DFT results

Crystal & Symmetry & System & Theory & Remark & Result \\
\hline
gas-phase dissociative ionization e⁻ + RhCp(cod) → Rh(cod) + Cp⁺ + 2 e⁻ & - & cod: 1,5-cyclooctadiene & ωB97M-V//ωB97X-D3(BJ) & not checked against measurements & thermochemical threshold energy at 0 K 12.25 eV \\
amorphous ternary oxide containing gallium and zinc in a mole ratio of 1 to 2 & - & O atom (bonded to 2 Ga and 2 Zn; 3.55 Å from the defect) at an O vacancy (charge +2; the missing O was bonded to 1 Ga and 3 Zn; nearest metals Ga at 2.1 Å, Zn at 2.2 Å, Zn at 2.4 Å, Zn at 3.1 Å and Zn at 3.1 Å) & HSE06 on r2SCAN geometries & such values missed their lab check; a learned potential made the glass & quadrupole coupling C_Q of ¹⁷O -2.19 MHz \\
hydroxylated ZrO2(-111) in the monoclinic phase, with 4.5 bridging OH/nm² & - & reaction O-H* + Ru(EtCp)(NC4H4) → O-Ru(NC4H4)* + EtCpH (Ru(EtCp)(NC4H4) = (ethylcyclopentadienyl)(pyrrolyl)ruthenium), 1.33 nm² surface unit cell & ωB97M-V//r2SCAN+rVV10 & not checked against measurements & reaction energy (from the separated reactants to the adsorbed products) 0.47 eV; reaction energy (from the separated reactants to the separated products) 1.90 eV; reaction energy (from the separated reactants to the separated products, with the surface annealed) 1.33 eV; desorption energy of the gaseous product 1.44 eV \\
gaseous Ga(O)H⁻ & - & doublet, anion of: hydridooxogallium & ωB97X-D3(BJ) & - & Hirshfeld charge on the Ga atom -0.10 e; Hirshfeld charge on the O atom -0.69 e; Hirshfeld charge on the H atom -0.21 e; Hirshfeld spin population on the Ga atom 0.64; Hirshfeld spin population on the O atom 0.21; Hirshfeld spin population on the H atom 0.15 \\
nitrogen incorporated in place of oxygen in the amorphous InGaZnO4 network & - & oxygen site, original nearest neighbors: Ga 1.84 Å, Zn 1.96 Å, In 2.19 Å & HSE06 hybrid DFT & a learned potential made the glass; not checked against measurements, and a related check on crystals missed; a single hole may be bound too weakly; one site in one model; includes a lasting rearrangement of the glass & transition level below conduction band (+1/0) 1.23 eV; transition level below conduction band (0/-1) 0.42 eV; transition level above valence band (+1/0) 1.35 eV; transition level above valence band (0/-1) 2.16 eV \\
gaseous Ir(C7H9O2)3 (C7H9O2 has SMILES CC(=O)C1=C([O-])CCC1) & - & from the crystal with space group P21/c, 4 formula units per primitive cell, hypothetical packing copied from the Al analogue & rev-vdW-DF2 & - & dipole moment 0.26 D; mean Ir-O bond length 2.021 Å \\
gaseous MoBr2(CO)3 & - & name: dibromotricarbonylmolybdenum & r2SCAN-D4//ωB97X-D3(BJ) & not checked against measurements; a ground state's spin is unsure & vertical ionization energy 8.56 eV; adiabatic ionization energy 8.36 eV; vertical electron affinity 2.47 eV; adiabatic electron affinity 3.36 eV \\
Si(111) covered by 1 ML H (one per top Si atom) & - & etch step (*Si)2Si(OH)2 + H2O2(g) → (*Si)Si(OH)3 + *Si(OH) (H2O2 breaking the Si-Si back bond; once the site has reacted with 1 H2O), surface unit cell of 1.15 nm² & RPBE//r2SCAN+rVV10 & not checked against measurements & reaction energy (from the separated reactants to the product) -3.48 eV \\
surface reaction Si3H8* + Br* → SiH3SiH2SiH2* + HBr* on the Si-terminated Mo5Si3(110) surface & - & - & harmonic transition-state theory on RPBE//rev-vdW-DF2 & a bond is so stretched that an adsorbate may be little more than its pieces; only an estimate, as no saddle converged; a reactant or product has no intact minimum & log10 of the backward rate constant in s⁻¹ (300 °C, per site at unit coverages) 13.1 \\
NiAl & Pm-3m & free-standing 1.82 nm thick (110) film, 9 atomic layers, with 8.6 F atoms/nm² adsorbed in an ordered layer on the top face & r2SCAN meta-GGA & - & height of F above the film's highest atom 1.26 Å; shortest distance from adsorbed F to Al 1.90 Å \\
fragmentation of surface-bound SiIN(C(CH3)(NCH(CH3)2))(CH(CH3)2) into the adsorbates N,N'-diisopropylacetamidinate and SiI on the nickel/silicon-terminated (111) face of NiSi & - & iPr-amd: N,N'-diisopropylacetamidinate & RPBE//rev-vdW-DF2 & the surface itself rearranges; the saddle has no imaginary mode on a rigid slab; the saddle is mainly another motion than the bond's breaking & activation barrier from the adsorbed reactant 0.00 eV \\
LiSrGe2 & Pnma & r2SCAN structure, axes b < a < c & LAK + Boltzmann transport with a constant relaxation time & the same calculation in r2SCAN missed its lab check on Hall coefficients for a constant mean free path; a component's sign depends on the scattering that is assumed; so anisotropic that a polycrystal's value can lie far from the mean & ordinary weak-field Hall coefficient at 295 K (negative if electron-like) (field along a) -0.448 ×10⁻¹⁰ m³/C; ordinary weak-field Hall coefficient at 295 K (negative if electron-like) (field along b) -4.07 ×10⁻¹⁰ m³/C; ordinary weak-field Hall coefficient at 295 K (negative if electron-like) (field along c) 2.46 ×10⁻¹⁰ m³/C; ordinary weak-field Hall coefficient at 295 K (negative if electron-like) (averaged over directions) -0.687 ×10⁻¹⁰ m³/C \\
amorphous SiO2 surface carrying 4.1 × 10¹⁴ OH/cm² & - & band of the O-H stretch of hydrogen-bonded OH bonded to Si (the highest in wavenumber of 3 such; one mode per cell) at the reacting site after the step O-H* + SiMe3(NMe2) → O-SiMe2(NMe2)* + CH4, 1.5 nm² supercell & r2SCAN+rVV10 & such values missed their lab check in r2SCAN+rVV10; one small patch, and a learned potential made the glass; noisy force constants; the product may have lower forms & harmonic wavenumber 3421 cm-1; harmonic wavenumber with D in place of H 2491 cm-1 \\
interstitial O near the interface of amorphous Al2O3 on amorphous InGaZn4O7 & - & 5.4 Å into the amorphous Al2O3 from interface 2, bonded to 1 O at charge +2, bonded to 4 Al at charge -2, Fermi level at the VBM of amorphous InGaZn4O7, against O2 molecules & HSE06 hybrid DFT & one site in one model; its depth differs with its charge; not checked against measurements & formation energy (charge -1) 3.57 eV \\
Al2O3 bulk & R-3c & etch reaction 1/2 Al2O3(s) + 3 HCl(g) + 2 pyridine(g) → AlCl3(py)2(g) + 1.5 H2O(g) (py = pyridine) & HSE06-D3(BJ)//r2SCAN+rVV10 & only r2SCAN+rVV10 has a lab check's verdict & overall reaction energy per atom removed -0.95 eV \\
reaction WBr5* + Si* → WBr4* + SiBr* on Si-terminated tetragonal WSi2(112) & - & - & RPBE//rev-vdW-DF2 & this method puts whole depositions too far uphill; the surface itself rearranges & reaction energy (each species adsorbed separately) -0.06 eV \\